Computed values

With HSE06 hybrid DFT, we obtain for a Fe-on-Si substitution in 4H-SiC (4H polytype, charge -2, spin 2, on the hexagonal site of Si, about Cs symmetry, nucleus: C with 3 Si at 1.82 Å and 1 Fe at 2.04 Å, 2.04 Å from the atom with the most spin, mean of 2 alike) (remark: sensitive to the k-mesh) an isotropic ¹³C hyperfine coupling a of -3.50 MHz, an axial ¹³C hyperfine coupling b (A∥ = a + 2b) of 1.47 MHz, a net spin on the atom (in its Voronoi cell) of 0.042 electrons, a net s spin on the atom (in its PAW sphere) of -0.002 electrons and a net p spin on the atom (in its PAW sphere) of 0.005 electrons.